Simulation summary

Task: estimate the PBEsol result for BaPtAuBi2 (P21/m).
Answer: calculated electronic band gap 0.00 eV

Task: estimate the r²SCAN+D3(BJ)-ATM result for the (10-10) face of In3Ti3Sc (P63/m) (14.2 Å thick).
Answer: calculated electronic band gap 0.00 eV

Task: estimate the PBEsol result for the (11-20) surface of BaGeOsO6 (P312) (5.2 Å film).
Answer: calculated electronic band gap 1.63 eV

Task: estimate the r2SCAN result for the (100) surface of Cu2AlBSe4 (I-4) (5.4 Å film) (remark: doubtful: the cells may differ in a second way, such as a distortion that only some of them made, so their differences needn't come from the stated change).
Answer: calculated electronic band gap 1.11 eV

Q: What does HSE06@PBE give for orthorhombic KCNS?
A: The calculated electronic band gap is 5.24 eV.

Task: estimate the PBEsol result for the (11-20) face of Ga2Cu2MgSr (P-3m1) (8.5 Å thick).
Answer: calculated electronic band gap 0.00 eV

Q: What does HISS give for the (110) face of Co4WTi5 (P4/mmm) (8.5 Å thick)?
A: The calculated electronic band gap is 0.00 eV.

Task: estimate the HSEsol result for ordered Ru2Ta0.5Nb1.5C3 (P1).
Answer: calculated electronic band gap 0.00 eV